DFT results

Within r2SCAN+rVV10, a surface Ru atom (bonded to 9 Ru, and to In of the adsorbate; level with the adsorbate-free surface's top heavy atom; one of 3 alike) beside reacted InCl3 (split into ClIn (on Ru) and 2 × Cl (on Ru)) on bare Ru(0001) (coverage 0.99 per nm²) (remark: other products may be lower) is found to have a length of the shortest ruthenium–ruthenium bond of 2.56 Å, a longest Ru–Ru bond length of 2.77 Å and a d(Ru–In_ads) of 2.71 Å.
rutile TiO2 with 1 Al for Ti and 1 Ta for Ti in 8 formula units (lowest arrangement found, (101) film clamped to the lattice of RuO2, space group P1, the ideal rutile cell's axes, single domain at 0 K and fixed strain) was studied in GGA-PBEsol (remark: the same calculation in r2SCAN+rVV10 missed its lab check; for one orientation of the dopants; undoped rutile TiO2 comes out much too soft), where its mean static relative permittivity equals 114, its out-of-plane ε(0) equals 129, its static dielectric constant along a equals 138, its total (electronic + ionic) dielectric constant along b equals 104 and its static permittivity parallel to the c axis equals 99.3.
the aqueous equilibrium [SnCl3]⁻ + Cl⁻ ⇌ [SnCl4]²⁻ was studied in r2SCAN-D4/SMD//B3LYP-D4 with no outer waters (remark: the same calculation in ωB97M-V/SMD missed its lab check; the method's mean absolute error on like measurements is 8.8 log units), where its log10 of the stability constant at 25 °C equals -1.8.
Within a collision-limit estimate on ωB97M-V//PBE0-D3(BJ) with Lindemann falloff, the gas-phase reaction Al(N(CH3)2)2F → Al(N(CH3)2)(CH3N)F + CH3 (remark: not checked against measurements) is found to have an upper bound on the rate constant as log10(k/s⁻¹), 300 °C, 100 Pa N2 of -13.4.
One O atom captured by the Al monovacancy in trigonal Ni2Al3 (P-3m1) (energetically preferred site on the Al sublattice) was studied in r²SCAN (remark: not checked against measurements; includes the vacancy's move to another kind of site), where its log10 of the vacancy concentration per host atom required to trap 50% of the O at 100 °C equals -10.7, its log10 of the vacancy concentration per host atom required to trap 50% of the O at 400 °C equals -6.0 and its log10 of the vacancy concentration per host atom required to trap 50% of the O at 800 °C equals -3.9.
Within r2SCAN+rVV10, adsorbed AsH3 on a bare monoclinic HfO2 (-111) surface (molecularly adsorbed at 0.76 per nm²) is found to have a net Bader charge of the adsorbate of 0.07 e and a vacuum-level change caused by the adsorbate of -0.40 eV.
Within r²SCAN, a Ga atom (neighbours O at 1.81, 1.86 and 1.92 Å; H at 1.55 Å; nearest metal Zn at 2.99 Å; 1.55 Å from the defect) at an O vacancy holding one H (charge -1; as H on metal; the missing O was bonded to 3 In and 1 Ga; nearest metals Ga at 2.3 Å, In at 2.3 Å, In at 2.4 Å, In at 2.5 Å and Zn at 3.1 Å) in amorphous In-Ga-Zn oxide (In:Ga:Zn = 1:2:1) (remark: not checked against measurements; a learned potential made the glass; it may ionize in a larger cell; metals trap two of the electrons, and in HSE06 such forms are almost never as stable as charge +1; includes a lasting rearrangement of the glass; without the cell's charged background, about 0.2 eV higher per unit of positive charge; with the core hole its sign may differ) is found to have a Ga 1s binding energy shift without final-state effects, relative to the Ga average in the defect-free film of 0.10 eV and a Ga 1s binding energy shift in the initial-state approximation, relative to the same atom without the defect of -0.11 eV.
Within harmonic transition-state theory on optB88-vdW//rev-vdW-DF2, the elementary step RuH(PF3)* + * → RuH* + PF3* on Al-terminated RuAl(100) (remark: the same calculation in rev-vdW-DF2 missed its lab check on barriers; an adsorbate has partly split) is found to have a log10(k_rev/s⁻¹) at 300 °C, per site at unit coverages of -0.7.
Within HSE06 (partly with r2SCAN force constants) + T-matrix and Boltzmann transport, phosphorus vacancies in indium phosphide (charge state +3, free-carrier scattering neglected) (remark: the same calculation in r2SCAN missed its lab check on dopants that give free carriers; the defect's scattering is probably a little low; a lower structure may have been missed; this charge state may not be the stable one) is found to have a lattice thermal conductivity κL (300 K, 1e17 defects/cm³) of 70.2 W/(m K), a κph (T = 300 K, n_def = 1 × 10¹⁸ cm⁻³) of 60.9 W/(m K), a lattice thermal conductivity κl (300 K, 1e19 defects/cm³) of 37.6 W/(m K), a κph (T = 300 K, N_def = 1 × 10²⁰ cm⁻³) of 17.2 W/(m K) and a lattice thermal conductivity κL (300 K, 1e21 defects/cm³) of 6.03 W/(m K).
Within HSE06-D3//r2SCAN+rVV10, SiH2Cl2 adsorbed on Si(100)-(2×1) with one NH2 and one H per dimer, all NH2 on the same side of the row (molecularly adsorbed at 0.85 per nm²) (remark: not checked against measurements; at best metastable, as a reacted form is lower in r2SCAN+rVV10) is found to have an electronic adsorption energy ΔE_ads, exothermic negative of -0.66 eV.
Within r2SCAN+rVV10, the reaction O-H* + Mo(PhEt)2 → O-Mo(PhEt)(PhEt·H)* (Mo(PhEt)2 = bis(ethylbenzene)molybdenum) at a full inhibitor layer of butylphosphonic acid (bound by BuPO3H2 + OH* → PC4H10O3* + H2O; 5.4 per nm²), less one molecule per cell, on amorphous Al2O3 with 7.2 OH per nm² (1.11 nm² cell) (remark: not checked against measurements; crowded by its periodic images; from a constrained structure, not a true saddle; one patch of a glass that a learned potential made; the reference layer relaxed to a lower form; the slab has a lower form) is found to have an ETS − EIS, with the adsorbed state as initial state (IS) of 8.48 eV.
Within transition-state theory on rev-vdW-DF2//r2SCAN+rVV10, Mo(CO)6 adsorbed on a full inhibitor layer of pivalic acid (bound by tBuCOOH + NH2* → C5H9O2* + NH3; 3.4 per nm²), less one molecule per cell, on amorphous Si3N4 with 4.3×10¹⁴ cm⁻² NH2 and 4.3×10¹⁴ cm⁻² NH (simulation cell cross-section 1.16 nm²) (remark: not checked against measurements; one patch of a glass that a learned potential made; the slab has a lower form; with estimated vibrations) is found to have an activation energy for molecular desorption from the Arrhenius equation at 250 °C of 0.40 eV, a lg(k_des/s⁻¹), molecular desorption, T = 150 °C of 11.6 and a lg(k_des/s⁻¹), molecular desorption, T = 250 °C of 12.6.
Within r²SCAN, the 13 non-hydroxyl O atoms (those within 4 Å of the defect) at interstitial H (charge -1; as a hydroxyl; nearest metals Zn at 2.0 Å, Zn at 2.2 Å, Zn at 2.6 Å, In at 2.6 Å and Zn at 2.7 Å) in a-InZnO (In:Zn = 1:3) (remark: not checked against measurements; a learned potential made the glass; it may ionize in a larger cell; metals trap two of the electrons, and in HSE06 such forms are almost never as stable as charge +1; without the cell's charged background, about 0.2 eV higher per unit of positive charge) is found to have an average defect-induced change in the initial-state O 1s binding energy of the same atoms of -0.15 eV.
Co at the B position (CoB) in zinc-blende boron phosphide was studied in r²SCAN (remark: this charge state isn't settled), where its net atomic charge of Co from Bader analysis, defect charge state 0 equals 0.09 e and its net atomic charge of Co from Bader analysis, defect charge state -1 equals 0.05 e.
An O atom (of a hydroxyl; neighbours Zn at 1.96 Å (which has 4 O), In at 2.11 Å (6 O); H at 0.985 Å; 0.98 Å from the defect) at an O vacancy holding two H (charge +2; as one H on metal and a hydroxyl; the missing O was bonded to 2 Ga and 1 Zn; nearest metals Ga at 1.7 Å, Zn at 1.9 Å, Ga at 2.5 Å, Ga at 3.1 Å and In at 3.5 Å) in amorphous In-Ga-Zn-O (In:Ga:Zn = 1:3:2) was studied in r²SCAN (remark: such values missed their lab check; a learned potential made the glass), where its ¹⁷O quadrupole coupling constant (C_Q) equals -5.94 MHz and its quadrupolar asymmetry parameter ηQ equals 0.77.
Within rev-vdW-DF2//r2SCAN+rVV10, the reaction SiH2Cl2(g) → SiHCl2* + H* (dissociative adsorption) at the two atoms of one dimer (bare Ge and bare Ge) on clean Ge0.875Sn0.125(001)-(2×1) at the in-plane lattice constant of Ge (−1.9% strain) (periodic surface cell, 2.56 nm²) (remark: not checked against measurements; one random arrangement of the alloy) is found to have a precursor-state adsorption energy before reaction (negative = bound) of -0.34 eV and an overall reaction energy, from the separated reactants to the product of -1.28 eV.
single O adatom on a freestanding 1T-HfS2 monolayer was studied in dielectric-dependent range-separated hybrid r2SCAN (remark: the same atoms are lower as another defect; such values missed their lab check), where its transition level (+2/0) above Ev equals 0.51 eV, its transition level (+2/0) below Ec equals 2.54 eV and its ε(+2/0) vs. vacuum equals -6.98 eV.
Within GGA-PBEsol, monolayer NbOBr2 (NbOI2 type) (at -2% strain along the metal-oxygen chain axis with the other axis held, relaxed from a polar start) (remark: not checked against measurements; it has no polar well) is found to have an Ev vs. top-surface vacuum level of -5.675 eV and a conduction band minimum relative to the top vacuum level of -4.959 eV.
Within PBE0-D3(BJ)/SMD//B3LYP-D4 with 12 explicit outer waters, the aqueous half-reaction [MnF4(H2O)2]⁻ + e⁻ ⇌ [MnF4(H2O)2]²⁻ (remark: the method's mean absolute error on like measurements is 0.19 V) is found to have a standard electrode potential vs SHE of 0.49 V.
the gas-phase dissociation SO(OH)2 → SO2(OH) + H (parent molecule: sulfurous acid) was studied in B2GP-PLYP-D3(BJ)//ωB97X-D3(BJ) (remark: not checked against measurements), where its energy required to break the bond at T = 0 K equals 3.61 eV.
Within r2SCAN+rVV10, Ta grown pseudomorphically on Al(100) (remark: this method missed its lab check on wetting) is found to have a formation energy per atom of monolayer 1 relative to the unstrained bulk metal (negative = wetting) of 0.78 eV, a differential formation energy per atom of monolayer 2 (reference: unstrained bulk metal) of 0.04 eV, a differential formation energy per atom of monolayer 3 (reference: unstrained bulk metal) of 0.12 eV, an excess surface energy of the monolayer-covered substrate over the bare substrate, bulk-metal reference of 1.56 J/m2, a binding energy per atom of the first monolayer relative to free atoms (positive = bound) of 7.53 eV and a first-monolayer subsurface energy relative to the surface overlayer, per atom (negative if burial is favoured) of -1.03 eV.
Within r2SCAN+rVV10, trisilylamine adsorbed on W(110), with half a layer of O in threefold hollows (2×1) (molecularly adsorbed at 0.88 per nm²) (remark: at best metastable, as a reacted form is lower in r2SCAN+rVV10) is found to have a net Bader charge of the adsorbate of 0.10 e and a work function change upon adsorption of -0.85 eV.
Within r2SCAN+rVV10, the reaction Sc(acac)3* → Sc vacancy + Sc(acac)3(g) at a top Sc atom (originally bonded to 6 F) on hexacoordinate site on the (100) face of ScF3 (1.62 nm^2 surface supercell) (remark: not checked against measurements; a state may be metastable; crowded by its periodic images; includes a rearrangement of the surface; the vacancy's form may be peculiar to r2SCAN+rVV10) is found to have a ΔE_des of the etch product of 3.02 eV.
Within B2GP-PLYP-D3(BJ)//ωB97X-D3(BJ), gaseous FeF2(CO)2 (name: dicarbonyldifluoroiron) (remark: not checked against measurements) is found to have an ionization energy without geometry relaxation of 9.41 eV and an E(neutral) − E(anion) with both at the neutral equilibrium geometry of 0.33 eV.